Calculated properties

When Ca7CrSi8Te8O48 in C2 is calculated with r2SCANh, the calculated density is 4.67 g cm⁻³ and the formation energy with respect to competing phases is 51 meV per atom.

When orthorhombic Ba2UO3N in Immm, #71 is calculated with DFT (r2SCAN), the calculated density is 7.36 g cm⁻³, the formation energy with respect to competing phases is -28 meV per atom and the crystal binding energy relative to isolated atoms is 6.11 eV/atom.

When Ag24Mg7SnF48 in P-1 is calculated with DFT (r2SCAN), the calculated density is 5.88 g cm⁻³, the formation energy with respect to competing phases is 33 meV per atom, the crystal binding energy relative to isolated atoms is 3.56 eV/atom and the density of states at the Fermi level is 0.36 per eV per atom.

We ran r2SCAN0 on triclinic Y16Al15VO48 in P-1, #2 and found that its calculated density is 5.45 g cm⁻³ and its formation energy with respect to competing phases is 3 meV per atom.

We ran rev-vdW-DF2 on rhombohedral BS and found that its calculated density is 2.60 g cm⁻³ and its formation energy with respect to competing phases is -59 meV per atom.

We ran DFT (r2SCAN) on tetragonal La2Pd2In in P4/mbm, #127 and found that its calculated density is 8.09 g cm⁻³, its formation energy with respect to competing phases is -27 meV per atom, its crystal binding energy relative to isolated atoms is 4.59 eV/atom and its density of states at the Fermi level is 0.62 per eV per atom.

We ran DFT (r2SCAN) on FeNiSi in Pnma and found that its calculated density is 6.93 g cm⁻³, its formation energy with respect to competing phases is 32 meV per atom, its crystal binding energy relative to isolated atoms is 5.02 eV/atom and its density of states at the Fermi level is 0.33 per eV per atom.

We ran DFT (r2SCAN) on hexagonal Pt3In2 in P63/mmc, #194 and found that its calculated density is 14.34 g cm⁻³, its formation energy with respect to competing phases is -34 meV per atom, its crystal binding energy relative to isolated atoms is 4.93 eV/atom and its density of states at the Fermi level is 0.14 per eV per atom.

When orthorhombic Y2Ru2Si in Immm, #71 is calculated with DFT (r2SCAN), the calculated density is 6.93 g cm⁻³, the formation energy with respect to competing phases is 56 meV per atom, the crystal binding energy relative to isolated atoms is 5.71 eV/atom and the density of states at the Fermi level is 0.75 per eV per atom.

We ran r2SCAN+rVV10 on cubic AgTe2 in Pa-3, #205 and found that its calculated density is 7.15 g cm⁻³, its formation energy with respect to competing phases is 10 meV per atom, its crystal binding energy relative to isolated atoms is 2.76 eV/atom and its density of states at the Fermi level is 0.59 per eV per atom.

We ran r2SCAN+U on cubic ZnNiAl4O8 in F-43m, #216 and found that its calculated density is 4.52 g cm⁻³ and its formation energy with respect to competing phases is 31 meV per atom.

We ran DFT (r2SCAN) on triclinic Y4SbO4(PO4)3 in P1, #1 (without spin polarization) and found that its calculated density is 4.78 g cm⁻³ and its crystal binding energy relative to isolated atoms is 6.11 eV/atom.

We ran r2SCAN+rVV10 on rhombohedral Ag2SnCl6 in R-3, #148 and found that its calculated density is 4.22 g cm⁻³, its formation energy with respect to competing phases is -38 meV per atom and its crystal binding energy relative to isolated atoms is 2.96 eV/atom.

In the lab, TiB2 (P6/mmm) shows a density of 4.51 g/cm³. When AlB2-type TiB2 in P6/mmm, #191 is calculated with DFT (PBEsol), the calculated density is 4.60 g cm⁻³, the formation energy with respect to competing phases is -266 meV per atom and the density of states at the Fermi level is 0.13 per eV per atom.

When Sc3Mg3In2 in P4/mmm is calculated with DFT (r2SCAN), the calculated density is 4.06 g cm⁻³, the formation energy with respect to competing phases is 43 meV per atom, the crystal binding energy relative to isolated atoms is 3.04 eV/atom and the density of states at the Fermi level is 0.57 per eV per atom.

As measured, CaTiO3 (perovskite, Pnma) has a density of 4 g/cm³ (approximate). When tetragonal CaTiO3 perovskite is calculated with r2SCAN+rVV10, the calculated density is 4.07 g cm⁻³, the formation energy with respect to competing phases is 19 meV per atom and the crystal binding energy relative to isolated atoms is 6.63 eV/atom.

When trigonal Hf4Sn2CN in P-3m1, #164 is calculated with DFT (PBEsol), the calculated density is 12.21 g cm⁻³, the formation energy with respect to competing phases is 14 meV per atom and the density of states at the Fermi level is 0.35 per eV per atom.

When orthorhombic V2B3 in Cmcm, #63 (without spin polarization) is calculated with DFT (r2SCAN), the calculated density is 5.42 g cm⁻³, the crystal binding energy relative to isolated atoms is 6.43 eV/atom and the density of states at the Fermi level is 0.387 per eV per atom.

We ran DFT (r2SCAN) on orthorhombic La3ZnN in Pnma, #62 and found that its calculated density is 6.37 g cm⁻³, its formation energy with respect to competing phases is -35 meV per atom, its crystal binding energy relative to isolated atoms is 4.41 eV/atom and its density of states at the Fermi level is 0.39 per eV per atom.

Measurements on AgAlS2 (I-42d) find a density of 3.94 g/cm³ (chalcopyrite). We ran r2SCAN+rVV10 on chalcopyrite AgAlS2 in I-42d and found that its calculated density is 3.94 g cm⁻³, its formation energy with respect to competing phases is -61 meV per atom and its crystal binding energy relative to isolated atoms is 4.17 eV/atom.

We ran DFT (r2SCAN) on Ti2AuBe2 in P4/mbm and found that its calculated density is 7.83 g cm⁻³, its formation energy with respect to competing phases is -45 meV per atom, its crystal binding energy relative to isolated atoms is 4.46 eV/atom and its density of states at the Fermi level is 0.45 per eV per atom.

We ran r2SCAN+U+rVV10 on triclinic Cr5(PO4)4 in P-1, #2 and found that its calculated density is 3.61 g cm⁻³ and its formation energy with respect to competing phases is 60 meV per atom.

We ran DFT (r2SCAN) on rhombohedral Hf3Al4C6 in R-3m, #166 and found that its calculated density is 7.68 g cm⁻³, its formation energy with respect to competing phases is 20 meV per atom, its crystal binding energy relative to isolated atoms is 6.70 eV/atom and its density of states at the Fermi level is 0.14 per eV per atom.

We ran DFT (r2SCAN) on trigonal Li2TiN2 in P-3m1, #164 and found that its calculated density is 3.41 g cm⁻³, its formation energy with respect to competing phases is 22 meV per atom and its crystal binding energy relative to isolated atoms is 4.71 eV/atom.